First-principles data

| Compound | Symmetry | Functional | Calculated band gap [eV] |
|---|---|---|---|
| NaS2Tl | P63/mmc | DD-r²SCANH with spin-orbit coupling | 1.74 |